Computed values

1. Mg4ZnS3Se2 (R3m), +1% biaxial strain in the (0001) plane, other dimensions held: vdW-DF-cx E(ε) − E(0) 2.009 meV/atom, mean in-plane stress (negative in compression) 1.306 GPa
2. rock-salt cadmium monosulfide, +4.5% uniaxial strain along [001]: vdW-DF-C09 E(ε) − E(0) 14.56 meV/atom, stress along the uniaxial loading direction (positive for tension) 4.820 GPa
3. potassium metatantalate (Pm-3m, cubic), +2.4% uniaxial strain along [001]: LAK E(ε) − E(0) 8.502 meV/atom, stress along the uniaxial loading direction (positive for tension) 8.897 GPa
4. chalcopyrite magnesium silicon diphosphide, +1% uniaxial strain along [110]: AM05 E(ε) − E(0) 0.448 meV/atom, stress along the uniaxial loading direction (positive for tension) 0.678 GPa
5. YRhTe (F-43m, cubic), -1.6% biaxial strain in the (111) plane: DFT-r2SCAN E(ε) − E(0) 6.758 meV/atom, mean in-plane stress (negative in compression) -2.929 GPa
6. In4P3Sb (Amm2, orthorhombic), +0.75% biaxial strain in the (100) plane: DFT (LDA) E(ε) − E(0) 1.155 meV/atom, mean in-plane stress (negative in compression) 0.904 GPa
7. Cu2ZnSnS4 (I-4), +1.2% biaxial strain in the (001) plane: PET-OMat-S (machine-learned potential) E(ε) − E(0) 1.371 meV/atom, mean in-plane stress (negative in compression) 0.888 GPa
8. Ga2TaAsO8 (Cmmm, orthorhombic), -2.4% biaxial strain in the (010) plane: DFT-PBEsol E(ε) − E(0) 23.45 meV/atom, mean in-plane stress (negative in compression) -16.02 GPa